Calculated properties

Within HSE06, a (11-20)-oriented Pd2AsTe surface [No. 187] (4.0 Å film) (remark: doubtful) is found to have an average DOS within approximately ±0.2 eV of the Fermi level of 0.582 states/eV per atom.